First-principles data

[SCAN] WK2Cl6 (#225), at 1 GPa: density of states at the Fermi level = 1.181 states/eV per atom
[r²SCAN+rVV10] VWS2Te2 (#156), on the lattice of WMoS2Te2: density of states at the Fermi level = 0.115 states/eV per atom, spin polarisation near the Fermi level = 95.71 %, largest spin moment on one atom = 1.129 μB
[WC] Ni (Fm-3m): density of states at the Fermi level = 1.617 states/eV per atom, mean Fermi velocity = 3.031 10⁵ m/s, spin polarisation near the Fermi level = -79.11 %, elastic constant C11 = 279.8 GPa, elastic constant C12 = 170.8 GPa, largest spin moment on one atom = 0.664 μB; vs expt.: C11 = 250 GPa (rounded values), C12 = 147 GPa (cubic, single crystal, 298 K), ordered moment = 0.6 μB (fcc, for Ni, 0 K, neutron diffraction)
[rev-vdW-DF2] ordered Pb3P0.5As1.5 (#166), +0.5% biaxial strain in the (0001) plane (remark: doubtful: the k-mesh, or the interpolation on it, may be too coarse): density of states at the Fermi level = 0.181 states/eV per atom
[rVV10] TaMoCN (Cm): density of states at the Fermi level = 0.134 states/eV per atom
[LDA] NbN (#225): density of states at the Fermi level = 0.439 states/eV per atom, mean Fermi velocity = 8.876 10⁵ m/s
[r²SCAN] CSi3 (#115), +2.25% shear strain between [100] and [001]: density of states at the Fermi level = 0.073 states/eV per atom
[LDA] Pb2TiRuO6 (Fm-3m): density of states at the Fermi level = 0.591 states/eV per atom, largest spin moment on one atom = 0.000 μB